Compound; Space group; Method; Remark; Formation energy per atom [eV/atom]
Ca-Y-Lu-Co compound Ca₃YLu₂Co₆; Cmmm, orthorhombic; BEEF-vdW; doubtful: it includes the strain energy of another functional's geometry; 0.12
L10 MnRh; P4/mmm; RPA@PBEsol; doubtful: it includes the strain energy of another functional's geometry; -0.33
PdPbF6; R-3m; DFT-PBEsol; -; -1.73
CdZn2S3; P63mc; DFT-PBEsol; -; -0.74
Al₄P₃As; R3̄m, rhombohedral; PET-OMAD-S (machine-learned potential); -; -0.34
CaSr₃Sb₄N₄; Cm, monoclinic; DFT-HSE06; -; -0.47
Al₆PAs₅; P4̄m2, tetragonal; PET-MAD-S 1.6 (machine-learned potential); -; -0.63
Mo-Cu-Al compound Mo₂CuAl; P4/mmm, tetragonal; DFT-HSE06; -; 0.02
Mo3Al; Immm; DFT (LDA); -; -0.10
Ca-Au-Zn compound CaAuZn₂; R3m, rhombohedral; MS0; -; -0.46
ZnH2CdO2Cl2; P3m1; DFT-PBEsol; -; -1.16
Nb-Ni compound NbNi₂; I4/mmm, tetragonal; DFT-PBEsol; -; -0.27
cesium rubidium sodium phosphide CsRb₃Na₂P₂; P3m1, trigonal; DFT-HSE06; -; -0.25
yttrium carbide Y₃C; R3̄m, rhombohedral; OFR2; -; -0.27
GaNaSiO₄; I4̄, tetragonal; DFT-PBEsol; -; -2.34
sodium lithium hafnium oxide Na₂Li₂HfO₄; C2/m, monoclinic; DFT-r2SCAN; -; -2.61
W-Ir-Co compound W₂IrCo; P4/mmm, tetragonal; DFT (LDA); -; -0.14
calcium magnesium sulfide CaMgS₂; R3̄m, rhombohedral; DFT (LDA); -; -1.95
Ca6AgAuGa4; I4/mmm; PET-OMat-S (machine-learned potential); -; -0.48
cesium gallium hydride CsGaH₂; Cmcm, orthorhombic; TM; -; -0.26
cadmium zinc telluride Cd₃Zn₂Te₅; I4̄m2, tetragonal; PET-OMat-S (machine-learned potential); -; -0.46
NaScS2; R-3m; DFT-PBEsol; -; -1.78
Hf-Ta-Nb compound HfTa₂Nb₂; C2/m, monoclinic; DFT-HSE06; -; 0.07
Ta-Nb-Fe compound TaNbFe; Imma, orthorhombic; DFT-HSE06; -; 0.42